DFT results

Lu2Dy2Ni2C5 (Pmm2) by GGA-PBE -> formation enthalpy -0.38 eV/atom
BiSbTe3, sheet, -3% biaxial strain in its plane by PBEsol+D3 -> theoretical bandgap 0.97 eV